{"compound": "aqueous [Ni(C6H4O2)(OH)(H2O)3]⁻ ion", "system": "octahedral, triplet, ligand bound by 2 phenolic O; ligand, in any protonation state: catecholate", "method": "B3LYP-D4/C-PCM with no outer waters", "distance from the most positive H to its bonded O atom [angstrom]": 0.970, "vibrational ZPE [kJ mol⁻¹]": 447.9, "coordination number of Ni": 6}
{"compound": "third transition state in the aqueous cleavage of the Y-O bond of Y(OH)2(H2O)-OSi(OH)3 (a cluster model of a silicate of Y) by HF with H3O⁺", "system": "3 further explicit waters, etchant at 1 mol/L, its parts already together, a path on which the metal first binds the new group; at this point: Y-O breaks", "method": "B3LYP-D4/C-PCM", "internuclear distance of the scissile Y–O bond to the leaving group [angstrom]": 3.060, "imaginary-mode frequency ν_i (magnitude) [cm⁻¹]": 75}
{"compound": "an O vacancy in amorphous In-Ga-Zn oxide (In:Ga:Zn = 2:1:3)", "system": "mean over 3 sites with 1 In + 1 Ga + 2 Zn around the O site", "method": "DFT-HSE06", "remark": "a learned potential made the glass; probably too shallow; leaves out levels buried in the valence band; some of its traps are shallow in r2SCAN, and may ionise in a larger cell", "occupied Kohn–Sham defect level relative to the CBM, q = 0 [eV]": -0.73}
{"compound": "HfO2 in non-crystalline form", "system": "one Ne atom, at one cell's lowest site, centred 2.33 Å from the nearest atom of the undisturbed glass, closest contact Ne to O 2.44 Å", "method": "r²SCAN+rVV10", "remark": "not checked against measurements; a learned potential made the glass; bonds of the glass change; a structure isn't fully relaxed", "incorporation energy relative to the isolated gas species (negative if bound) [eV]": 0.35, "zero-point vibrational energy (ZPVE) correction to the solution energy [eV]": 0.04}
{"compound": "bare AlN(10-10) surface", "system": "surface N atom (bonded to 3 Al, and to C of the adsorbate; 0.2 Å above the adsorbate-free surface's top heavy atom) beside intact adsorbed acetylacetone (enol), coverage 1.08 per nm²", "method": "PBEsol ΔSCF on r²SCAN+rVV10 geometries", "remark": "its lab check passed, but had no case like this; at best metastable, as a reacted form is lower", "N 1s XPS peak position on a binding-energy scale zeroed at the adsorbate-free surface's vacuum level and calibrated with one measured line [eV]": 402.76, "XPS chemical shift of N 1s from the substrate component [eV]": 1.41}
{"compound": "polar orthorhombic HfO2 (space group 29) with a cation-site Ce fraction of 6.25%", "system": "clamped to the polar phase's (111) plane at -2% biaxial strain, in its own lowest orientation, one quasi-random Hf30Ce2O64 cell", "method": "r²SCAN+rVV10", "crystal volume per cation-sublattice site [Å³]": 32.88, "average biaxial film stress σ_f (compressive negative) [GPa]": -8.3}
{"compound": "the reaction CHCHCHCCHCH* → CHCHCCH* + C2H2* on Ru(10-11)", "method": "rev-vdW-DF2", "transition-state C–C bond length for the bond being broken [angstrom]": 1.92, "magnitude of the imaginary frequency at the transition state in the rigid-slab approximation [cm⁻¹]": 389, "net Bader charge of the adsorbate at the transition state [e]": -1.28, "ΔZPE‡ (forward) [eV]": -0.04}
{"compound": "amorphous InGaZnO4 of low density (4.75 g/cm³)", "system": "O atom (bonded to 3 In and 1 Ga at 1.95 to 2.62 Å), defect-free, quenched sample 5", "method": "DFT-r2SCAN", "remark": "such values missed their lab check; a learned potential made the glass", "NQCC C_Q for ¹⁷O [MHz]": -3.67, "asymmetry η_Q of the quadrupole coupling tensor": 0.74}
{"compound": "niobium-doped R3m InGaZnO4 with a dopant concentration of 1.4×10²¹ cm⁻³ (11.1% of the indium sites)", "system": "crystal with Ga and Zn in separate layers, periodic array of neutral dopants, at the undoped r2SCAN lattice, site symmetry m, no spin-orbit coupling", "method": "HSE06 on r²SCAN geometries", "remark": "this method missed its lab check; another form is close in energy, and other methods may prefer it", "calculated electron-induced band gap change in the pristine host (jellium model, equal carrier density) [eV]": -0.130, "increase in the optical gap ΔE_g,opt (undoped host, equal electron density in jellium) [eV]": 1.257, "m*_opt (undoped host + jellium, same electron concentration) [m₀]": 0.443, "unscreened plasma frequency of the undoped host with the same number of electrons in a jellium background [eV]": 2.06}
{"compound": "dissociation of ReS2 into ReS and S in the gas phase", "method": "B2GP-PLYP-D3(BJ)//ωB97X-D3(BJ)", "remark": "not checked against measurements; a ground state's spin is unsure", "BDE at 0 K [eV]": 5.30}
{"compound": "amorphous In-Ga oxide (In:Ga = 3:1)", "system": "H atom (neighbours Ga at 1.55 Å (which has 4 O); nearest O at 2.53 and 2.54 Å; H at 2.02 Å) at an O vacancy holding two H (charge 0; as two H on metals; the missing O was bonded to 1 In and 2 Ga; nearest metals Ga at 1.9 Å, Ga at 2.0 Å, In at 2.3 Å, In at 3.2 Å and Ga at 3.2 Å)", "method": "DFT-r2SCAN", "remark": "such values missed their lab check, which had only other elements; a learned potential made the glass", "²H C_Q [MHz]": 0.076, "asymmetry η_Q of the quadrupole coupling tensor": 0.09}
{"compound": "amorphous indium-gallium oxide (1:5 In:Ga)", "system": "H atom (neighbours Ga at 1.67 Å (which has 4 O), In at 2.08 Å (5 O); nearest O at 2.50 and 2.55 Å) at an O vacancy holding one H (charge -1; as H on metal; the missing O was bonded to 1 In and 3 Ga; nearest metals Ga at 1.5 Å, Ga at 2.1 Å, Ga at 2.1 Å, In at 2.3 Å and In at 3.5 Å)", "method": "DFT-r2SCAN", "remark": "such values missed their lab check, which had only other elements; a learned potential made the glass; metals trap two of the electrons, and in HSE06 such forms are almost never as stable as charge +1", "²H C_Q [MHz]": 0.074, "asymmetry η_Q of the quadrupole coupling tensor": 0.02}